First-principles data

Compound  Symmetry  Theory  Result
intermetallic Mg$_3$Pd$_4$Sn$_2$  P$\bar{3}$m1, trigonal  DFT (r2SCAN)  real part of the dielectric function at 633 nm -3.1; imaginary part of the dielectric constant at a wavelength of 633 nm 3.9
intermetallic IrAg$_2$Zn$_8$  Immm, orthorhombic  DFT (r2SCAN)  D(E$_F$) with spin-orbit interaction 0.26 per eV per atom
lanthanum scandium phosphide (La$_2$ScP$_3$)  P$\bar{3}$m1, trigonal  DFT (r2SCAN)  position of the reflectivity dip 500 nm; reflectivity at the dip 34 %
lanthanum tantalum oxide (LaTaO$_4$)  C2/c, monoclinic  DFT (r2SCAN)  lanthanum electric field gradient (V$_{zz}$) -9.55 ×10²¹ V/m²; EFG asymmetry parameter η at the La site 0.87; La quadrupolar coupling magnitude 47.6 MHz; highest-frequency La NQR line 9.37 MHz; tantalum electric field gradient (V$_{zz}$) -25.6 ×10²¹ V/m²; EFG asymmetry parameter η at the Ta site 0.05
intermetallic La$_2$CoAg  P2$_1$/m, monoclinic  DFT (r2SCAN)  total magnetic moment per atom 0.00 μ_B/atom
C$_{12}$H$_8$Cl$_4$N$_2$  C2/c, monoclinic  hybrid DFT (HSE06)  theoretical band gap 3.70 eV
intermetallic Fe$_2$Rh  I4/mmm, tetragonal  DFT (r2SCAN)  cell volume per atom 12.8 A^3/atom
intermetallic Gd$_3$Sn$_7$  Cmmm, orthorhombic  DFT (r2SCAN)  minimum Sn–Sn interatomic distance 2.96 angstrom; shortest Gd–Sn bond length 3.13 angstrom
intermetallic Mg$_8$PdSn$_2$  Immm, orthorhombic  DFT (r2SCAN)  real part of the dielectric function at 633 nm -12; imaginary part of the dielectric constant at a wavelength of 633 nm 40
manganese tin oxide (MnSnO$_4$)  Cmmm, orthorhombic  r2SCAN+U shifted to the HSE06 gap  refractive index in the long-wavelength limit 2.34; electronic contribution to the dielectric constant 5.47; n(589 nm) 2.47; optical anisotropy Δn in the long-wavelength limit 0.260; Δn(589 nm) 0.307; optical absorption edge at 1 μm⁻¹ (direct transitions only) 3.19 eV
sodium cadmium bromide (Na$_2$Cd$_3$Br$_8$)  C2/m, monoclinic  r2SCAN+rVV10  effective electron mass in the b direction 0.31 m0; electron effective mass along a direction 17° from the reciprocal axis c* 0.32 m0; electron effective mass at 17° from the a axis 0.38 m0
intermetallic La$_5$Zn$_4$Ga  P4/mmm, tetragonal  DFT (r2SCAN)  average Bader charge of La 1.13 e; average Bader charge of Zn -1.09 e; average Bader charge of Ga -1.27 e